Formula; Symmetry; Case; Theory; Remark; Result
(1 1 1) BiInO₃ surface; C2/c; a half-occupied layer of O termination above Bi, from the bulk band edges; r2SCAN meta-GGA; -; ionization potential 6.2 eV
C15 YFe2; Fd-3m; (110) surface, ending in Fe over YFe; r2SCAN meta-GGA; -; work function φ 3.8 eV
Ag₂Al₂Te₃Se; C2; -; r2SCAN+rVV10; -; "computed minimum direct band gap 1.63 eV; computed band gap with SOC 1.50 eV"
M-LiTa₃O₈; -; Cl-for-O substitution, site 8f at 0.15 0.05 0.06; r2SCAN with HSE06 band edges; -; "(0/+) thermodynamic transition level above the valence band edge 4.53 eV; (0/+) thermodynamic transition level below the conduction band edge 0.41 eV"
Sr3In5; Cmcm; (100) surface, ending in Sr3In5 over Sr3In5; r2SCAN meta-GGA; -; direction-averaged surface stress (tensile positive) 0.8 N/m
θ-Al2O3; C2/m; Al vacancy, site 4i at 0.09 0 0.3; r2SCAN with HSE06 band edges; -; "(3-/2-) thermodynamic transition level above the valence band edge 2.81 eV; (3-/2-) thermodynamic transition level below the conduction band edge 3.75 eV"
NiCo₂Te₆; P3̄1m; -; r2SCAN+rVV10; -; "strain ε of the layer when freed from the bulk -4.6 %; interlayer spacing in the crystal 5.42 angstrom; minimum interlayer atom–atom distance 3.55 angstrom"
GaAl7N8; Cm; Al and Ga on each other's sites, charge: 0; r2SCAN meta-GGA; -; close anti-site pair energy -0.03 eV
MgBeSi₂P₄; I4̄; missing Si atom, site 2d at 0 0.5 0.75; r2SCAN with HSE06 band edges; -; emission FWHM at 300 K for electron capture in charge state +1 0.35 eV
ZnCdS (Zn fraction 0.636); F4̄3m; disordered solid solution; r2SCAN meta-GGA; -; "average first-neighbour Zn–S interatomic distance 2.35 angstrom; average first-neighbour Cd–S interatomic distance 2.52 angstrom"
YOF; Pnma; (100) surface, ending in F over Y, from the bulk band edges; HSE06 hybrid DFT; -; electron affinity 1.4 eV
In₂Ta₃Cl₉; C2/m; Se-for-Cl substitution, site 4g at 0 0.27 0, in the growth that favours it most; r2SCAN+rVV10 with HSE06 band edges; further charges may be stable; formation energy for E_F in the middle of the band gap -0.14 eV
La2MgPtO6; P21/c; (111) surface, ending in O over 3 O, from the bulk band edges; r2SCAN meta-GGA; -; ionization potential 5.5 eV
chalcopyrite AgAlSe₂; I4̄2d; Al-on-Se antisite, in the growth that favours it most; r2SCAN with HSE06 band edges; -; "E_form at the VBM (q = +2) 3.02 eV; E_form at the VBM (q = +1) 3.15 eV; E_form at the VBM (q = 0) 4.39 eV; E_form at the VBM (q = -1) 6.06 eV; E_form at the VBM (q = -2) 8.98 eV"
hexagonal GaN; -; complex formed by a Si-for-Ga substitution and F in an interstitial position; HSE06 hybrid DFT; Si_Ga–F_i(+2) can rearrange into a lower defect; "(0/2+) thermodynamic transition level above the valence band edge 0.27 eV; (0/2+) thermodynamic transition level below the conduction band edge 2.92 eV"
β-GeS₂; P2₁/c; S interstitial, in the growth that favours it most; r2SCAN+rVV10 with HSE06 band edges; -; "E_form at the VBM (q = +2) -0.39 eV; E_form at the VBM (q = +1) 0.06 eV; E_form at the VBM (q = 0) 0.63 eV; E_form at the VBM (q = -1) 4.14 eV; E_form at the VBM (q = -2) 7.22 eV"
MgHgCd₂Se₄; I4̄2m; Li-for-Mg substitution, in the growth that favours it most; r2SCAN+rVV10 with HSE06 band edges; -; formation energy for E_F in the middle of the band gap 0.40 eV
(0 0 1) CaAsO₃ surface; P1̄; O (out of AsO₂) termination above AsO (out of AsO₂) and As, from the bulk band edges; HSE06 hybrid DFT; -; electron affinity 3.1 eV
rhombohedral Sb₂Te₃; -; Sb interstitial, in the growth that favours it most; r2SCAN+rVV10 with HSE06 band edges; -; formation energy for E_F in the middle of the band gap 1.93 eV
BaNi₀.₅Co₀.₅O₃; P6₃/mmc; disordered solid solution; HSE06 hybrid DFT; -; computed band gap 2.8 eV
ZnWN2; P63/mmc; N on W's site, in equilibrium with the phases into which the crystal would decompose; r2SCAN with HSE06 band edges; -; "E_form at the VBM (q = 0) 7.91 eV; E_form at the VBM (q = -1) 7.92 eV; E_form at the VBM (q = -2) 8.02 eV; E_form at the VBM (q = -3) 8.47 eV"
InTe5; Cm; (001) surface, ending in half a plane of Te over Te, Te and Te and, on the other side, ending in half a plane of Te over Te and In; r2SCAN+rVV10; -; "avg. surface energy γ_s 0.35 J/m2; half the trace of the mean surface stress tensor (tensile positive) 0.2 N/m"
cubic Sc₂O₃; Ia3̄; complex formed by an Al-for-Sc substitution and a missing Sc atom; HSE06 hybrid DFT; shallow levels aren't counted; lowest charge at which the defect is stable -3 e
NaCl-type SrO; -; La-for-Sr substitution; HSE06 hybrid DFT; -; "(0/+) thermodynamic transition level above the valence band edge 4.77 eV; (0/+) thermodynamic transition level below the conduction band edge 0.02 eV"